Simulation summary

BiBS3O12 in C2/c
functional: r2SCAN shifted to the HSE06 gap
static refractive index n(0): 1.69
electronic part of the relative permittivity (εel): 2.84
real part of the complex refractive index at 589 nm: 1.70
birefringence Δn at long wavelengths: 0.029
optical birefringence at 589 nm: 0.030
Abbe number: 55

monoclinic Fe2V4O13 in #14
functional: r2SCAN+U shifted to the HSE06 gap
static refractive index n(0): 2.07
electronic part of the relative permittivity (εel): 4.30
real part of the complex refractive index at 589 nm: 2.17
birefringence Δn at long wavelengths: 0.044
optical birefringence at 589 nm: 0.045
Abbe number: 15

monoclinic TiP4O12 in #15
functional: r2SCAN shifted to the HSE06 gap
static refractive index n(0): 1.72
electronic part of the relative permittivity (εel): 2.95
real part of the complex refractive index at 589 nm: 1.75
birefringence Δn at long wavelengths: 0.108
optical birefringence at 589 nm: 0.128
Abbe number: 27

monoclinic CuCrHfS4 in #10
functional: r2SCAN shifted to the HSE06 gap
static refractive index n(0): 3.33
electronic part of the relative permittivity (εel): 11.1
real part of the complex refractive index at 589 nm: 3.81
birefringence Δn at long wavelengths: 0.459
optical birefringence at 589 nm: 1.188
threshold energy for direct absorption of 1 per micrometer: 1.12 eV

triclinic LiCr2TiO6 in #1
functional: r2SCAN+U shifted to the HSE06 gap
static refractive index n(0): 2.50
electronic part of the relative permittivity (εel): 6.24
real part of the complex refractive index at 589 nm: 3.76
birefringence Δn at long wavelengths: 0.475
optical birefringence at 589 nm: 2.373
threshold energy for direct absorption of 1 per micrometer: 2.07 eV

Zn4(P2Se6)3 in C2/m
functional: r2SCAN+rVV10 shifted to the HSE06 gap
static refractive index n(0): 2.57
electronic part of the relative permittivity (εel): 6.63
real part of the complex refractive index at 589 nm: 2.87
birefringence Δn at long wavelengths: 0.183
optical birefringence at 589 nm: 0.260
threshold energy for direct absorption of 1 per micrometer: 2.16 eV

Mg5Se4S in Immm
functional: r2SCAN shifted to the HSE06 gap
static refractive index n(0): 2.38
electronic part of the relative permittivity (εel): 5.68
real part of the complex refractive index at 589 nm: 2.49
birefringence Δn at long wavelengths: 0.001
optical birefringence at 589 nm: 0.001
threshold energy for direct absorption of 1 per micrometer: 3.82 eV

orthorhombic Pb2O3 in #62
functional: r2SCAN shifted to the HSE06 gap
static refractive index n(0): 2.75
electronic part of the relative permittivity (εel): 7.59
real part of the complex refractive index at 589 nm: 2.85
birefringence Δn at long wavelengths: 0.045
optical birefringence at 589 nm: 0.837
threshold energy for direct absorption of 1 per micrometer: 1.32 eV

triclinic TaO2(OH) in #1
functional: r2SCAN shifted to the HSE06 gap
static refractive index n(0): 2.02
electronic part of the relative permittivity (εel): 4.09
real part of the complex refractive index at 589 nm: 2.07
birefringence Δn at long wavelengths: 0.097
optical birefringence at 589 nm: 0.111
Abbe number: 27

orthorhombic ordered Cs0.8Rb0.2Cl in #71
functional: r2SCAN+rVV10 shifted to the HSE06 gap
static refractive index n(0): 1.57
electronic part of the relative permittivity (εel): 2.47
real part of the complex refractive index at 589 nm: 1.59
birefringence Δn at long wavelengths: 0.001
optical birefringence at 589 nm: 0.001
Abbe number: 49

Mn2CrO5 in P2/c
functional: r2SCAN+U shifted to the HSE06 gap
static refractive index n(0): 2.68
electronic part of the relative permittivity (εel): 7.16
real part of the complex refractive index at 589 nm: 3.32
birefringence Δn at long wavelengths: 0.160
optical birefringence at 589 nm: 0.426
threshold energy for direct absorption of 1 per micrometer: 1.87 eV

monoclinic ScPaTe4 in #10
functional: r2SCAN+rVV10 shifted to the HSE06 gap
static refractive index n(0): 3.09
electronic part of the relative permittivity (εel): 9.56
real part of the complex refractive index at 589 nm: 4.09
birefringence Δn at long wavelengths: 0.427
optical birefringence at 589 nm: 0.894
threshold energy for direct absorption of 1 per micrometer: 1.79 eV

monazite EuPO4
functional: r2SCAN shifted to the HSE06 gap
static refractive index n(0): 1.91
electronic part of the relative permittivity (εel): 3.65
real part of the complex refractive index at 589 nm: 2.02
birefringence Δn at long wavelengths: 0.114
optical birefringence at 589 nm: 0.160
Abbe number: 6.8

triclinic C14H13N3O8 in #2
functional: r2SCAN+rVV10 shifted to the HSE06 gap
static refractive index n(0): 1.98
electronic part of the relative permittivity (εel): 3.90
real part of the complex refractive index at 589 nm: 2.17
birefringence Δn at long wavelengths: 0.830
optical birefringence at 589 nm: 1.125
threshold energy for direct absorption of 1 per micrometer: 2.45 eV

CsCeCr2O8 in C2/m
functional: r2SCAN+U shifted to the HSE06 gap
static refractive index n(0): 1.82
electronic part of the relative permittivity (εel): 3.32
real part of the complex refractive index at 589 nm: 1.87
birefringence Δn at long wavelengths: 0.047
optical birefringence at 589 nm: 0.087
threshold energy for direct absorption of 1 per micrometer: 2.07 eV

triclinic CsRbGeOSe2 in #2
functional: r2SCAN+rVV10 shifted to the HSE06 gap
static refractive index n(0): 1.91
electronic part of the relative permittivity (εel): 3.67
real part of the complex refractive index at 589 nm: 1.98
birefringence Δn at long wavelengths: 0.274
optical birefringence at 589 nm: 0.330
Abbe number: 18

trigonal Rb3I2Cl in #164
functional: r2SCAN+rVV10 shifted to the HSE06 gap
static refractive index n(0): 1.66
electronic part of the relative permittivity (εel): 2.77
real part of the complex refractive index at 589 nm: 1.70
birefringence Δn at long wavelengths: 0.007
optical birefringence at 589 nm: 0.008
Abbe number: 31

TlCdClF2 in P4mm
functional: r2SCAN+rVV10 shifted to the HSE06 gap
static refractive index n(0): 1.85
electronic part of the relative permittivity (εel): 3.43
real part of the complex refractive index at 589 nm: 1.89
birefringence Δn at long wavelengths: 0.019
optical birefringence at 589 nm: 0.024
Abbe number: 28

rhombohedral PuHIBr in #160
functional: r2SCAN+rVV10 shifted to the HSE06 gap
static refractive index n(0): 2.11
electronic part of the relative permittivity (εel): 4.43
real part of the complex refractive index at 589 nm: 2.17
birefringence Δn at long wavelengths: 0.085
optical birefringence at 589 nm: 0.133
Abbe number: 18

trigonal NaRhSe2 in #164
functional: r2SCAN shifted to the HSE06 gap
static refractive index n(0): 3.24
electronic part of the relative permittivity (εel): 10.5
real part of the complex refractive index at 589 nm: 4.94
birefringence Δn at long wavelengths: 0.565
optical birefringence at 589 nm: 1.231
threshold energy for direct absorption of 1 per micrometer: 1.81 eV

tetragonal Rb2FeCl4 in #139
functional: r2SCAN+U+rVV10 shifted to the HSE06 gap
static refractive index n(0): 1.69
electronic part of the relative permittivity (εel): 2.86
real part of the complex refractive index at 589 nm: 1.72
birefringence Δn at long wavelengths: 0.007
optical birefringence at 589 nm: 0.007
Abbe number: 37

tetragonal Rb2NaFeOF5 in #107
functional: r2SCAN+U shifted to the HSE06 gap
static refractive index n(0): 1.59
electronic part of the relative permittivity (εel): 2.54
real part of the complex refractive index at 589 nm: 1.62
birefringence Δn at long wavelengths: 0.214
optical birefringence at 589 nm: 0.246
Abbe number: 29

cubic Cs2RbCuF6 in #225
functional: r2SCAN shifted to the HSE06 gap
static refractive index n(0): 1.56
electronic part of the relative permittivity (εel): 2.42
real part of the complex refractive index at 589 nm: 1.58
Abbe number: 35
threshold energy for direct absorption of 1 per micrometer: 4.33 eV
calculated absorption onset relative to the band gap: 0.00 eV

hexagonal BaPdTe in #194
functional: r2SCAN+rVV10 shifted to the HSE06 gap
static refractive index n(0): 3.19
electronic part of the relative permittivity (εel): 10.2
real part of the complex refractive index at 589 nm: 3.84
birefringence Δn at long wavelengths: 0.544
optical birefringence at 589 nm: 0.754
threshold energy for direct absorption of 1 per micrometer: 0.86 eV